Computed values

Calculations on the reaction O-[C5H13O2Si]* + RuCp2 → O-Ru(C5H5)* + [C5H13O2Si]C5H5 (RuCp2 = bis(cyclopentadienyl)ruthenium) at a full inhibitor layer of trimethoxy(propyl)silane (bound by Si(nPr)(OMe)3 + H* → SiC5H13O2* + CH4O; 2.8 per nm²) on amorphous SiO$_{2}$ film surface with an areal OH density of 4.1/nm² (slab cell with a surface area of 1.45 nm²) with rev-vdW-DF2//r²SCAN+rVV10 (remark: not checked against measurements; from a constrained structure, not a true saddle; one patch of a glass that a learned potential made; the slab has a lower form) yield a transition-state level, with the zero of energy at the separated reactants of 4.82 eV and a barrier height measured from the adsorbed state of 5.30 eV.